Rb2VCl4Br2 in I4/mmm, (101) surface, 11.5 Å film
functional: HISS
conduction band minimum below the vacuum level: 4.98 eV

barium hexafluorosilicate (BaSiF6) in R-3m, (11-20) face, 10.8 Å film
functional: DFT (LDA)
conduction band minimum below the vacuum level: 1.57 eV

AuInTe2 in Pccm, sheet, 2 layers
functional: DFT (LDA)
conduction band minimum below the vacuum level: 3.99 eV

uranyl metaborate (UB2O6) in C2/c, two-dimensional crystal, 1 layer
functional: rVV10
conduction band minimum below the vacuum level: 5.73 eV

PbSnSSe in R-3m, (10-10) face, 3.6 Å film
functional: hybrid DFT (HSE06)
conduction band minimum below the vacuum level: 3.64 eV

YFBr2, Te_Br center in a sheet, 1 in 18
functional: GAM
conduction band minimum below the vacuum level: 5.41 eV

barium metavanadate (BaV2O6) in C2/m, (010) face, 7.5 Å film
functional: DFT-PBEsol
conduction band minimum below the vacuum level: 3.72 eV

Li5CuO4, (100) thin film, about 10 Å thick (on the ordered crystal's own axes)
functional: rev-vdW-DF2
conduction band minimum below the vacuum level: 3.44 eV

SrTcO3, (110) thin film, about 10 Å thick (on the ordered crystal's own axes), with Se for the outermost O
functional: TASK
conduction band minimum below the vacuum level: 4.02 eV

YFeF6, sheet
functional: DFT-PBEsol
conduction band minimum below the vacuum level: 6.43 eV

BaGaSnH in P3m1, (11-20) face, 6.8 Å film
functional: HISS+SOC
remark: doubtful: the cells may differ in a second way, such as a distortion that only some of them made, so their differences needn't come from the stated change
conduction band minimum below the vacuum level: 3.74 eV

CsCaMnCl6 in C2, (100) surface, 13.8 Å film
functional: DFT (LDA)
conduction band minimum below the vacuum level: 6.04 eV

YTeBr in Pmmn, two-dimensional crystal, 1 layer
functional: r2SCAN+D3(BJ)
conduction band minimum below the vacuum level: 4.02 eV

LaSbP2 in Cm, (010) face, 4.0 Å film
functional: PBEsol+D3(BJ)
conduction band minimum below the vacuum level: 4.86 eV

CsIF in I4/mmm, (101) face, 8.5 Å film
functional: hybrid DFT (HSE06)
conduction band minimum below the vacuum level: 2.19 eV

Ga4Se3S in C2/m, two-dimensional crystal, 3 layers
functional: PBEsol+D3(BJ)
remark: doubtful
conduction band minimum below the vacuum level: 3.97 eV

YWN3 in Cmcm, (001) surface, 6.0 Å film
functional: DFT-PBEsol
conduction band minimum below the vacuum level: 4.26 eV

PbBi2S4 in R-3m, sheet, 2 layers
functional: DFT (LDA)
conduction band minimum below the vacuum level: 5.49 eV

LiSr2RuO6 in I4/m, (100) face, 5.4 Å film
functional: DFT-PBEsol
conduction band minimum below the vacuum level: 5.34 eV

LaLu2AlO6 in Pmn21, (110) surface, 9.3 Å film
functional: r2SCAN+D3(BJ)
conduction band minimum below the vacuum level: 1.45 eV

SrTiF6, (110) film, about 9 Å thick (on the ordered crystal's own axes)
functional: DFT-PBEsol
conduction band minimum below the vacuum level: 4.81 eV

SnGeSSe in P2_1/m, two-dimensional crystal, 2 layers
functional: DFT (LDA)
conduction band minimum below the vacuum level: 4.19 eV

USb2O6 in C2/m, two-dimensional crystal, 1 layer
functional: r2SCAN+D3(BJ)
conduction band minimum below the vacuum level: 4.16 eV

RaMg2S3 in Immm, (010) surface, 13.0 Å film
functional: HISS
conduction band minimum below the vacuum level: 2.22 eV

Zn3SeTe2 in P6_3mc, (10-10) face, 3.6 Å film
functional: DFT (r2SCAN)
conduction band minimum below the vacuum level: 3.21 eV

Ag4SiSe4 in Cm, (010) face, 4.4 Å film
functional: HISS
conduction band minimum below the vacuum level: 5.77 eV

Cs3H2F in Immm, (001) face, 6.5 Å film
functional: DFT (r2SCAN)
conduction band minimum below the vacuum level: 0.60 eV

SrInAlTe4, (100) thin film, about 12 Å thick (on the ordered crystal's own axes)
functional: DFT-PBEsol
conduction band minimum below the vacuum level: 4.38 eV

rhenium ditelluride (ReTe2), neutral Va_Te center (site 3 of 4) in a sheet, 36-atom cell
functional: TASK
conduction band minimum below the vacuum level: 3.46 eV

In3Ga2P2As3 in Cm, (010) face, 8.2 Å film
functional: DFT (LDA)
conduction band minimum below the vacuum level: 4.05 eV

Rb2NaIrCl6 in P-3m1, (11-20) face, 10.5 Å film
functional: DFT (r2SCAN)
conduction band minimum below the vacuum level: 3.64 eV

MoSTe in Imm2, two-dimensional crystal, 2 layers
functional: TASK
conduction band minimum below the vacuum level: 3.75 eV